First-principles data

Formula & Symmetry & Functional & Remark & Enthalpy of mixing ΔH_mix from the R-3c end members CeGaO3 and LuGaO3 [meV atom⁻¹] \\
\hline
rhombohedral CeLuGa2O6 & R32 & PBEsol & doubtful: the cell and its end members may not have kept one structure & 11.63 \\